ordered Si1.5Ge0.5C [Cc, No. 9], (010) facet, film thickness 10.1 Å by PBE+D3 (remark: doubtful: it includes the strain energy of another functional's geometry) => surface energy γ 1.60 J m⁻²
Zn3STe2 [P3m1, No. 156], (11-20) facet, film thickness 8.3 Å by rSCAN (remark: doubtful: it includes the strain energy of another functional's geometry) => surface energy γ 0.24 J m⁻²
Nb3B2 [P4/mbm, No. 127] by DFT-PBEsol => DOS within ~0.2 eV of E_F 0.271 states/eV per atom
B2 ScCd [Pm-3m], (110) surface, 7.4 Å film by DFT-PBEsol => work function 4.00 eV
CaPd2Si2 [Fmmm, No. 69] by DFT-PBE => calculated bandgap 0.00 eV
8H-carborundum, boron dopant on a carbon site (site 3 of 4), doped with 3.12% boron by rSCAN => calculated widest gap in the density of states around E_F 1.476 eV, calculated HOMO-LUMO gap 0.000 eV [experiment: undoped SiC (8H, P63mc): band gap 2.86 eV (indirect, exciton gap)]
WMoTe3S, freestanding sheet by LAK (remark: doubtful) => IP 5.19 eV
pyrite-type rhodium ditelluride, neutral tellurium vacancy, cell size N_atoms = 24 by DFT (r2SCAN) => mean radial displacement of the defect's first coordination shell (positive outward) 0.011 Å, maximum displacement of a host atom from its unrelaxed position 0.309 Å
In4AlP3As2 [R3m, No. 160], (11-20) facet, film thickness 6.2 Å by DFT-PBEsol => IP 5.22 eV
TiSiN2S [Cm, No. 8] by DFT-PBE => relative permittivity ε_r (electronic contribution, averaged over directions) 7.419
fcc cobalt metal by DFT-PBEsol => magnetization M 1.60 μB per atom [experiment: saturation moment per atom 1.7 μB (close-packed cubic)]
ScSbSTe2 [R3m, No. 160], freestanding sheet, 3L by DFT-PBEsol => electronic DOS g(E_F) 0.213 states/eV per atom
magnesium hafnate [I4/mcm, No. 140] by SevenNet-0 (machine-learned potential) => E_form -2.89 eV atom⁻¹
CoCu2 [Fm-3m] by DFT-PBE => average volume per atom 14.1 Å3/atom
rutile SnO2 [P42/mnm], neutral F interstitial, 24-atom cell, O-rich by DFT-PBEsol => defect formation enthalpy ΔH_f 1.12 eV
W2MoS3Se3, sheet by PBE0@PBE (remark: doubtful) => CBM depth below vacuum 3.03 eV